DFT results

Q: What does r²SCAN give for TiMoP2 [P-3m1]?
A: The average atomic basin volume of titanium from Bader analysis is 9.6 Å3, the average atomic basin volume of molybdenum from Bader analysis is 13.5 Å3 and the average atomic basin volume of phosphorus from Bader analysis is 18.0 Å3.

Q: What does r2SCAN+U give for CaSc2VO6 [P1]?
A: The average atomic basin volume of calcium from Bader analysis is 11.5 Å3, the average atomic basin volume of scandium from Bader analysis is 8.5 Å3, the average atomic basin volume of vanadium from Bader analysis is 7.1 Å3 and the average atomic basin volume of oxygen from Bader analysis is 13.6 Å3.

Q: What does r²SCAN give for orthorhombic MgSnN2 [Pna2_1, #33]?
A: The average atomic basin volume of magnesium from Bader analysis is 5.4 Å3, the average atomic basin volume of tin from Bader analysis is 14.2 Å3 and the average atomic basin volume of nitrogen from Bader analysis is 18.1 Å3.

Q: What does r2SCAN+rVV10 give for Ca3Au2Bi3 [Cmcm]?
A: The average atomic basin volume of calcium from Bader analysis is 15.3 Å3, the average atomic basin volume of gold from Bader analysis is 30.3 Å3 and the average atomic basin volume of bismuth from Bader analysis is 37.7 Å3.

Task: estimate the r²SCAN result for tetragonal V2CrIrN [P4/mmm, #123].
Answer: average atomic basin volume of vanadium from Bader analysis 9.0 Å3, average atomic basin volume of chromium from Bader analysis 9.6 Å3, average atomic basin volume of iridium from Bader analysis 22.3 Å3 and average atomic basin volume of nitrogen from Bader analysis 8.8 Å3

Q: What does r2SCAN+rVV10 give for triclinic C13H22B2N2Zn [P-1, #2]?
A: The average atomic basin volume of nitrogen from Bader analysis is 13.8 Å3, the average atomic basin volume of hydrogen from Bader analysis is 7.7 Å3, the average atomic basin volume of zinc from Bader analysis is 11.2 Å3, the average atomic basin volume of boron from Bader analysis is 3.8 Å3 and the average atomic basin volume of carbon from Bader analysis is 9.9 Å3.

Q: What does r²SCAN give for Mo10Si5P [I422]?
A: The average atomic basin volume of molybdenum from Bader analysis is 14.3 Å3, the average atomic basin volume of silicon from Bader analysis is 13.7 Å3 and the average atomic basin volume of phosphorus from Bader analysis is 14.6 Å3.

Task: estimate the r²SCAN result for Pt5AgZn6 [Cmmm].
Answer: average atomic basin volume of platinum from Bader analysis 18.6 Å3, average atomic basin volume of silver from Bader analysis 15.8 Å3 and average atomic basin volume of zinc from Bader analysis 10.5 Å3

Q: What does r2SCAN+rVV10 give for BaEuCu2Sb2 [P-3m1]?
A: The average atomic basin volume of barium from Bader analysis is 28.1 Å3, the average atomic basin volume of europium from Bader analysis is 20.5 Å3, the average atomic basin volume of copper from Bader analysis is 19.4 Å3 and the average atomic basin volume of antimony from Bader analysis is 35.3 Å3.

Task: estimate the r²SCAN result for tetragonal La2CoIr3Si4 [P-4m2, #115].
Answer: average atomic basin volume of lanthanum from Bader analysis 19.9 Å3, average atomic basin volume of cobalt from Bader analysis 13.6 Å3, average atomic basin volume of iridium from Bader analysis 22.0 Å3 and average atomic basin volume of silicon from Bader analysis 13.6 Å3

Q: What does r²SCAN give for hexagonal YMgPd [P-62m, #189]?
A: The average atomic basin volume of yttrium from Bader analysis is 17.4 Å3, the average atomic basin volume of magnesium from Bader analysis is 8.2 Å3 and the average atomic basin volume of palladium from Bader analysis is 39.4 Å3.

Task: estimate the r2SCAN+U result for rhombohedral KNiAsO4 [R-3, #148].
Answer: average atomic basin volume of potassium from Bader analysis 20.1 Å3, average atomic basin volume of nickel from Bader analysis 8.5 Å3, average atomic basin volume of arsenic from Bader analysis 7.7 Å3 and average atomic basin volume of oxygen from Bader analysis 14.8 Å3

Task: estimate the r²SCAN result for tetragonal La2Pt3SnGe4 [P-4m2, #115].
Answer: average atomic basin volume of lanthanum from Bader analysis 21.8 Å3, average atomic basin volume of platinum from Bader analysis 23.9 Å3, average atomic basin volume of tin from Bader analysis 21.5 Å3 and average atomic basin volume of germanium from Bader analysis 16.9 Å3

Task: estimate the r²SCAN result for Pd2Si [R-3m].
Answer: average atomic basin volume of palladium from Bader analysis 16.7 Å3 and average atomic basin volume of silicon from Bader analysis 11.0 Å3

Q: What does r²SCAN give for orthorhombic YSc5Rh6 [Cmmm, #65]?
A: The average atomic basin volume of yttrium from Bader analysis is 13.5 Å3, the average atomic basin volume of scandium from Bader analysis is 10.3 Å3 and the average atomic basin volume of rhodium from Bader analysis is 23.4 Å3.

Task: estimate the r²SCAN result for tetragonal TiNi9Ge2 [P4/mmm, #123].
Answer: average atomic basin volume of titanium from Bader analysis 8.7 Å3, average atomic basin volume of nickel from Bader analysis 11.1 Å3 and average atomic basin volume of germanium from Bader analysis 12.4 Å3

Task: estimate the r²SCAN result for monoclinic La2CrC2 [C2/m, #12].
Answer: average atomic basin volume of lanthanum from Bader analysis 22.4 Å3, average atomic basin volume of chromium from Bader analysis 14.9 Å3 and average atomic basin volume of carbon from Bader analysis 16.6 Å3

Q: What does r²SCAN give for orthorhombic CsCu5S3 [Pmma, #51]?
A: The average atomic basin volume of cesium from Bader analysis is 35.4 Å3, the average atomic basin volume of copper from Bader analysis is 12.4 Å3 and the average atomic basin volume of sulfur from Bader analysis is 23.6 Å3.

Task: estimate the r2SCAN+rVV10 result for C14H17F2NO4 [P-1].
Answer: average atomic basin volume of carbon from Bader analysis 7.2 Å3, average atomic basin volume of hydrogen from Bader analysis 6.3 Å3, average atomic basin volume of oxygen from Bader analysis 15.4 Å3, average atomic basin volume of nitrogen from Bader analysis 10.8 Å3 and average atomic basin volume of fluorine from Bader analysis 14.7 Å3

Q: What does r²SCAN give for Pt9AuSn2 [P4/mmm]?
A: The average atomic basin volume of platinum from Bader analysis is 16.8 Å3, the average atomic basin volume of gold from Bader analysis is 15.9 Å3 and the average atomic basin volume of tin from Bader analysis is 13.3 Å3.

Q: What does r2SCAN+U give for monoclinic GdCrRuO6 [Cc, #9]?
A: The average atomic basin volume of gadolinium from Bader analysis is 14.9 Å3, the average atomic basin volume of chromium from Bader analysis is 6.7 Å3, the average atomic basin volume of ruthenium from Bader analysis is 9.8 Å3 and the average atomic basin volume of oxygen from Bader analysis is 13.0 Å3.

Task: estimate the r²SCAN result for monoclinic La3Pt2Sn4 [C2/m, #12].
Answer: average atomic basin volume of lanthanum from Bader analysis 23.8 Å3, average atomic basin volume of platinum from Bader analysis 27.9 Å3 and average atomic basin volume of tin from Bader analysis 27.9 Å3

Task: estimate the r²SCAN result for tetragonal MnCu3Au12 [P4/mmm, #123].
Answer: average atomic basin volume of manganese from Bader analysis 11.0 Å3, average atomic basin volume of copper from Bader analysis 11.5 Å3 and average atomic basin volume of gold from Bader analysis 18.0 Å3

Task: estimate the r2SCAN+rVV10 result for tetragonal La5AsTe4 [I4/mmm, #139].
Answer: average atomic basin volume of lanthanum from Bader analysis 24.5 Å3, average atomic basin volume of arsenic from Bader analysis 38.2 Å3 and average atomic basin volume of tellurium from Bader analysis 42.0 Å3